DFT results

V_O in a-Ga-Sn-O (Ga:Sn = 1:1), averaged over sites | HSE06 (relaxed in HSE06) + transition-state theory with r²SCAN prefactors (remark: a learned potential made the glass; not checked against measurements) | order of magnitude (log10) of the per-second rate of the vacancy's lowest-barrier move at 100 °C, charge state +2: 2.9 | order of magnitude (log10) of the per-second rate of the vacancy's lowest-barrier move at 250 °C, charge state +2: 5.7 | order of magnitude (log10) of the per-second rate of the vacancy's lowest-barrier move at 400 °C, charge state +2: 7.3
interstitial oxygen in amorphous indium zinc oxide (In:Zn = 2:1), averaged over sites | HSE06 (relaxed in HSE06) + transition-state theory with r²SCAN prefactors (remark: a learned potential made the glass; not checked against measurements; it may sooner change its charge at most sites; a lower hop is often missed) | log10 of the O-O bond-switching rate per second to another O pair over the lowest barrier, charge 0, T = 100 °C: -5.6 | log10 of the O-O bond-switching rate per second to another O pair over the lowest barrier, charge 0, T = 250 °C: -0.1 | log10 of the O-O bond-switching rate per second to another O pair over the lowest barrier, charge 0, T = 400 °C: 2.9